Calculated properties

gaseous MoEtCl4, name: tetrachloro(ethyl)molybdenum | binary-encounter-Bethe (BEB) theory on G0W0 levels//ωB97X-D3(BJ) (remark: not checked against measurements) | total ionisation cross section σ_ion for 70 eV electrons: 25.0 Å² | total ionisation cross section σ_ion for 100 eV electrons: 24.0 Å² | total ionisation cross section σ_ion for 200 eV electrons: 18.6 Å² | total ionisation cross section σ_ion for 500 eV electrons: 10.7 Å² | total ionisation cross section σ_ion for 1000 eV electrons: 6.44 Å²
gaseous SeH(OSiMe3), name: hydrido(trimethylsiloxo)selenium | binary-encounter-Bethe (BEB) theory on G0W0 levels//ωB97X-D3(BJ) (remark: not checked against measurements) | total ionisation cross section σ_ion for 70 eV electrons: 19.1 Å² | total ionisation cross section σ_ion for 100 eV electrons: 18.4 Å² | total ionisation cross section σ_ion for 200 eV electrons: 14.3 Å² | total ionisation cross section σ_ion for 500 eV electrons: 8.23 Å² | total ionisation cross section σ_ion for 1000 eV electrons: 4.95 Å²
gaseous As(NHMe)3, name: tris(methylamino)arsine | binary-encounter-Bethe (BEB) theory on Hartree-Fock orbitals with an ωB97M-V threshold (remark: not checked against measurements) | total ionisation cross section σ_ion for 70 eV electrons: 19.0 Å² | total ionisation cross section σ_ion for 100 eV electrons: 18.5 Å² | total ionisation cross section σ_ion for 200 eV electrons: 14.7 Å² | total ionisation cross section σ_ion for 500 eV electrons: 8.61 Å² | total ionisation cross section σ_ion for 1000 eV electrons: 5.21 Å²
gaseous PtF(acac), name: (acetylacetonato)fluoroplatinum | binary-encounter-Bethe (BEB) theory on G0W0 levels//ωB97X-D3(BJ) (remark: not checked against measurements) | total ionisation cross section σ_ion for 70 eV electrons: 23.4 Å² | total ionisation cross section σ_ion for 100 eV electrons: 23.3 Å² | total ionisation cross section σ_ion for 200 eV electrons: 19.3 Å² | total ionisation cross section σ_ion for 500 eV electrons: 11.8 Å² | total ionisation cross section σ_ion for 1000 eV electrons: 7.24 Å²
gaseous P(OH)(OiPr)2, name: hydroxydiisopropoxyphosphine | binary-encounter-Bethe (BEB) theory on G0W0 levels//ωB97X-D3(BJ) (remark: not checked against measurements) | total ionisation cross section σ_ion for 70 eV electrons: 25.6 Å² | total ionisation cross section σ_ion for 100 eV electrons: 25.3 Å² | total ionisation cross section σ_ion for 200 eV electrons: 20.4 Å² | total ionisation cross section σ_ion for 500 eV electrons: 12.2 Å² | total ionisation cross section σ_ion for 1000 eV electrons: 7.40 Å²
gaseous Hf(OMe)4(NMe3), name: tetramethoxo(trimethylamine)hafnium | binary-encounter-Bethe (BEB) theory on Hartree-Fock orbitals with an ωB97M-V threshold (remark: not checked against measurements) | total ionisation cross section σ_ion for 70 eV electrons: 31.9 Å² | total ionisation cross section σ_ion for 100 eV electrons: 31.8 Å² | total ionisation cross section σ_ion for 200 eV electrons: 26.0 Å² | total ionisation cross section σ_ion for 500 eV electrons: 15.7 Å² | total ionisation cross section σ_ion for 1000 eV electrons: 9.58 Å²
gaseous P2H4, name: diphosphane | binary-encounter-Bethe (BEB) theory on G0W0 levels//ωB97X-D3(BJ) (remark: not checked against measurements) | total ionisation cross section σ_ion for 70 eV electrons: 9.36 Å² | total ionisation cross section σ_ion for 100 eV electrons: 8.61 Å² | total ionisation cross section σ_ion for 200 eV electrons: 6.29 Å² | total ionisation cross section σ_ion for 500 eV electrons: 3.46 Å² | total ionisation cross section σ_ion for 1000 eV electrons: 2.04 Å²
gaseous P(NHMe)3, name: tris(methylamino)phosphine | binary-encounter-Bethe (BEB) theory on G0W0 levels//ωB97X-D3(BJ) (remark: not checked against measurements) | total ionisation cross section σ_ion for 70 eV electrons: 21.1 Å² | total ionisation cross section σ_ion for 100 eV electrons: 20.4 Å² | total ionisation cross section σ_ion for 200 eV electrons: 16.1 Å² | total ionisation cross section σ_ion for 500 eV electrons: 9.36 Å² | total ionisation cross section σ_ion for 1000 eV electrons: 5.65 Å²